Task: estimate the rev-vdW-DF2 result for the reaction Mo(OH)Cl4* → MoCl4* + OH* on Mo/Si-terminated tetragonal MoSi2(110).
Answer: TS Mo···O distance (bond cleavage) 3.25 angstrom, magnitude of the TS imaginary frequency with the slab atoms held fixed 73 cm⁻¹, Bader charge on the adsorbate in the transition state (net) -1.40 e and zero-point energy contribution to the forward activation barrier -0.03 eV